Computed values

| Formula | Case | Theory | TS bond length of the new Al-O bond [Å] | H-O distance at the transition state (a bond that the reaction forms, shorter of two) [Å] | H-O distance at the transition state (a bond that the reaction forms, longer of two) [Å] | Interatomic O-H distance at the TS for the shorter of two bonds that break [Å] | Interatomic O-H distance at the TS for the longer of two bonds that break [Å] | TS bond length of the scissile Al-O bond [Å] |
|---|---|---|---|---|---|---|---|---|
| α-cristobalite SiO2(101) with 4.9 single silanols per nm² | reaction O-Al(OMe)2* + H2O → O-Al(OH)(OMe)* + MeOH (co-reactant's ligand exchange; following O-H* + Al(OMe)3 → O-Al(OMe)2* + MeOH; the grafted Al is bonded to one O and one OH of the surface), 1.63 nm² cell | r2SCAN+rVV10 | 1.79 | 1.14 | 1.24 | 1.17 | 1.30 | 1.84 |